r2SCAN meta-GGA gives the tantalum antimonide TaSb2 (space group P4/nmm) (lattice fixed to that of HfSb2) an average nearest-neighbor distance ⟨dNN⟩ of 3.004 Å and a mean distance between the tantalum site and the 9 closest atoms of 3.060 Å.
PET-MAD-S 1.6 (machine-learned potential) gives MgZn2O3 (space group I4/mmm) (+2.25% biaxial strain in the (001) plane, other dimensions held) a total energy per atom referenced to zero strain of 11.04 meV per atom and a direction-averaged in-plane stress σip (positive for tension) of 7.659 GPa.
PET-MAD-S 1.6 (machine-learned potential) gives CdHg2ZnTeS3 (space group Amm2) (under +6.75% shear between [010] and [001]) a total energy per atom referenced to zero strain of 10.13 meV per atom and a stress in shear of 1.829 GPa.
r2SCAN+SOC predicts that intermetallic MnRuCoAl (space group F-43m) has a magnetic moment of 0.77 μB/atom.
PET-MAD-S 1.6 (machine-learned potential) gives the potassium copper chloride KCuCl2 (space group R-3m) a cell volume per atom of 35.1 Å3/atom.
HSE06 hybrid DFT gives the cadmium gold silicide Cd2Au3Si (space group R-3m) an E_form of -0.03 eV/atom.
DFT (PBEsol) predicts that ZnHgSi2O6 (space group R3) has an E_form of -1.81 eV/atom.
DFT-LDA predicts that Hf6Mn3Ni2Ir (space group Immm) has an electronic DOS in a window of about ±0.4 eV centered on the Fermi energy of 0.716 states/eV per atom.
PET-OMAD-S (machine-learned potential) gives the indium aluminum antimonide InAlSb2 (space group R3m) (under uniaxial strain of +1.6% in the [11-20] direction, other dimensions fixed) a lowest q = 0 optical phonon frequency ν_opt (minus sign if imaginary) of 30.71 cm^-1.
r2SCANh predicts that CdZn3Se3Te (space group R3m) has a computed minimum direct band gap of 1.574 eV.
HSE06 hybrid DFT predicts that K3HCl2 (space group P-3m1) (on the lattice of Rb3HCl2) has a computed energy band gap of 4.04 eV.
DFT-LDA predicts that K2NiCl4 (space group P4/mmm) has an E_form of -1.56 eV/atom.
DFT (PBEsol) predicts that intermetallic Nb5Zn (space group P-62m) has an electronic DOS in a window of about ±0.2 eV centered on the Fermi energy of 1.250 states/eV per atom.
r2SCAN meta-GGA predicts that intermetallic AgSc4Zr (space group P4/mmm) has a density of 4.544 g/cc, an average nearest-neighbor distance ⟨dNN⟩ of 3.078 Å, an a-axis lattice constant of 3.240 Å, a c of 13.19 Å and a mean distance between the silver site and the 12 closest atoms of 3.049 Å.
PBEsol+D3 predicts that the sodium gold hydride Na2AuH5 (space group I4mm) has a bulk modulus B of 23 GPa.
PET-OMat-S+D3(BJ) (machine-learned potential) gives In3GaTe2SeS (space group Cm) an E_form of -0.39 eV/atom.
r2SCAN meta-GGA gives Cd3Y6Al2In (space group Immm) an electronic DOS in a window of about ±0.4 eV centered on the Fermi energy of 0.596 states/eV per atom.
LC-ωPBE predicts that In4AlAs5 (space group I-4m2) has a computed energy band gap of 4.99 eV.
In experiments on unstrained GeO2 (hexagonal, quartz type, P3121), the band gap is 6.6 eV. HSE06 hybrid DFT predicts that α-quartz GeO2 (under +6.75% shear between [1-100] and [11-20]) has a computed minimum direct band gap of 5.434 eV.
MACE-MPA-0+D3(BJ) (machine-learned potential) predicts that InGaSeTe (space group P3m1) ((0001)-plane biaxial strain: -1.5%, cell clamped out of plane) has a total energy per atom referenced to zero strain of 3.542 meV per atom and a direction-averaged in-plane stress σip (positive for tension) of -1.311 GPa.
DFT (PBEsol) predicts that CaZr2Ru2 (space group I4/mmm) has an E_form of -0.17 eV/atom.
rev-vdW-DF2 gives intermetallic Sr2RuGa (space group R3m) an electronic DOS in a window of about ±0.2 eV centered on the Fermi energy of 0.837 states/eV per atom and a Fermi-surface average of vF of 3.548 10⁵ m/s.
In the lab, SnSe2 (P-3m1) shows a refractive index of 3.26 (in the basal plane). r2SCAN meta-GGA gives the tin selenide SnSe2 (space group P6_3/mmc) a reflectance R at λ = 589 nm of 35.60 %, an index of refraction at 589 nm of 2.735, an index of refraction at 193 nm of 1.161 and a k at 193 nm of 2.820.
DFT (PBEsol) predicts that Si3GeO8 (space group P1) has a highest Gamma-point phonon wavenumber of the calculated cell of 1127 cm^-1 and an E_mix (ref. SiO2 and GeO2, both I-4) of 8.979 meV per atom.